First-principles data

transition-state theory on HSE06-D3(BJ)//r2SCAN+rVV10 predicts that the reaction O-H* + BMe3 → O-BMe2* + CH4 (first ligand exchange) on hydroxylated α-Al2O3(0001) with 15.3 bridging OH per nm² (1.37 nm² supercell) (remark: r2SCAN+rVV10 missed its lab check on barriers) has a log10 of the rate constant of crossing the barrier in s⁻¹ (from the adsorbed state, 300 °C) of -1.0 and a log10 of the rate constant of crossing the barrier in s⁻¹ (from the adsorbed state, 400 °C) of 0.7.
transition-state theory on rev-vdW-DF2//r2SCAN+rVV10 predicts that the reaction SnCl2(g) → SnCl2* (addition to dangling bonds; the Sn atom bridges the two sites) at neighbouring atoms of two dimers in one row (bare Ge and bare Ge) on adsorbate-free Ge(001)-(2×1) (2.56 nm² surface cell) (remark: r2SCAN+rVV10 missed its lab check on barriers; a barrierless path may exist; a lower path may exist; the saddle may be that of another motion) has a log10 of the rate constant of crossing the barrier in s⁻¹ (from the adsorbed state, 300 °C) of 8.7, a log10 of the rate constant of crossing the barrier in s⁻¹ (from the adsorbed state, 400 °C) of 9.3 and a log10 of the rate constant of crossing the barrier in s⁻¹ (from the adsorbed state, 500 °C) of 9.8.
transition-state theory on rev-vdW-DF2//r2SCAN+rVV10 gives the reaction Ta-N-H* + AlMe3 → Ta-N-AlMe2* + CH4 (next cycle's ligand exchange; following N-H* + TaCl5 → N-TaCl4* + HCl and then N-TaCl4* + NH3 → N-TaCl3(NH2)* + HCl and then N-TaCl3(NH2)* + NH3 → N-TaCl2(NH2)2* + HCl and then N-TaCl2(NH2)2* + NH3 → N-TaCl(NH2)3* + HCl and then N-TaCl(NH2)3* + NH3 → N-Ta(NH2)4* + HCl; the grafted Ta is bonded to one NH of the surface) on β-Si3N4(0001) with 6.0 NH2 and 6.0 NH per nm² (1.50 nm² cell) (remark: r2SCAN+rVV10 missed its lab check on barriers; this method's largest rise lies between other states) a log10 of the rate constant of crossing the barrier in s⁻¹ (from an intermediate, 100 °C) of 0.1, a log10 of the rate constant of crossing the barrier in s⁻¹ (from an intermediate, 200 °C) of 2.9, a log10 of the rate constant of crossing the barrier in s⁻¹ (from an intermediate, 300 °C) of 4.7 and a log10 of the rate constant of crossing the barrier in s⁻¹ (from an intermediate, 400 °C) of 6.0.
transition-state theory on rev-vdW-DF2//r2SCAN+rVV10 gives the reaction Ga(CH3)2* → GaCH3* + CH3* (decomposition of an adsorbed fragment; the group's CH3 moves to a surface Al atom that is three or more bonds from its site, and its Ga atom bonds to a surface As atom that is two bonds from its site) at two bonded surface atoms (Al-CH3 and As-Ga(CH3)2) on otherwise clean AlAs(110) (1.36 nm² cell) (remark: r2SCAN+rVV10 missed its lab check on barriers) a log10 of the rate constant of crossing the barrier in s⁻¹ (400 °C) of 7.6, a log10 of the rate constant of crossing the barrier in s⁻¹ (550 °C) of 8.5 and a log10 of the rate constant of crossing the barrier in s⁻¹ (700 °C) of 9.1.